Computed values

one Co atom coadsorbed with 0.25 monolayer of Cl on Cu(111) was studied in r²SCAN+rVV10 (remark: the added element's arrangement is assumed), where its distance to the nearest Cl atom (at the easiest hop's saddle) equals 2.20 Å, its height above the clean surface's outermost atom (at the easiest hop's saddle) equals 0.17 Å, its Bader charge (at the easiest hop's saddle) equals 0.79 e and its magnitude of its Hirshfeld spin moment (at the easiest hop's saddle) equals 2.08 μB.

a single Cr adatom on Si(111), with one Cl on each top Si atom was studied in r²SCAN+rVV10 (remark: the adatom is metastable, as it's lower once it enters or rearranges the surface), where its distance to the nearest Cl atom (at its lowest site) equals 2.43 Å, its height above the clean surface's outermost atom (at its lowest site) equals -0.27 Å and its magnitude of its Hirshfeld spin moment (at its lowest site) equals 4.14 μB.